Computed values

[HSE] ZnSnSb1.792P0.208 (I-42d), random alloy: bandgap to the lowest conduction state at the zone-edge wave vector (0.5, 0.5, 0) = 0.79 eV, bandgap to the lowest conduction state at the zone-edge wave vector (0, 0, 1) = 1.01 eV
[HSE] Ti0.875Zr0.125O2 (Pbca), random solid solution: band gap from the valence band maximum to the conduction band edge near k = (0.32, 0.04, 0) = 4.11 eV
[HSE] Ca4Bi0.467P1.533O (I4/mmm), random solid solution: band gap from the valence band maximum to the conduction band edge near k = (0, 0, 0.48) = 1.96 eV
[HSE] ZnSn0.5Ge0.5As2 (I-42d), random solid solution: bandgap to the lowest conduction state at the zone-edge wave vector (0.5, 0.5, 0) = 1.28 eV
[HSE] GeSe0.938Te0.062 (Pnma), random alloy: band gap from the valence band maximum to the conduction band edge near k = (0, 0.38, 0) = 1.41 eV, band gap from the valence band maximum to the conduction band edge near k = (0, 0.31, 0.23) = 1.49 eV, bandgap to the lowest conduction state at the zone-edge wave vector (0, 0.5, 0) = 1.62 eV, band gap from the valence band maximum to the conduction band edge near k = (0, 0, 0.32) = 1.75 eV, band gap from the valence band maximum to the conduction band edge near k = (0, 0, 0.47) = 1.76 eV
[HSE] CuAl0.625Ga0.375Te2 (I-42d), random solid solution: bandgap to the lowest conduction state at the zone-edge wave vector (0.5, 0.5, 0) = 1.90 eV, band gap from the valence band maximum to the conduction band edge near k = (0.06, 0, 1) = 2.01 eV
[HSE] Ti0.75Zr0.25O2 (Pbca), random solid solution: band gap from the valence band maximum to the conduction band edge near k = (0.32, 0.04, 0) = 4.28 eV
[HSE] Si(S0.889Se0.111)2 (Ibam), random solid solution: bandgap to the lowest conduction state at the zone-edge wave vector (0, 1, 0) = 3.64 eV
[HSE] Ga0.756In0.244Sb (F-43m), random alloy: bandgap Eg (VBM → CB at L) = 1.00 eV
[HSE] RuSi0.25Ge0.75 (P213), random alloy: band gap from the valence band maximum to the conduction band edge near k = (0.33, 0.1, 0) = 0.64 eV, band gap from the valence band maximum to the conduction band edge near k = (0.3, 0.22, 0) = 0.64 eV
[HSE] MoSSe (R3m), random alloy: band gap from the valence band maximum to the conduction band edge near k = (0.33, 0.33, 0) = 1.50 eV, band gap from the valence band maximum to the conduction band edge near k = (0.33, 0.34, 0.5) = 1.51 eV
[HSE] In4.5Ga2.5Te10 (R32), random alloy: band gap from the valence band maximum to the conduction band edge near k = (0, 0.6, 0.48) = 1.77 eV, bandgap to the zone-center conduction band edge = 1.83 eV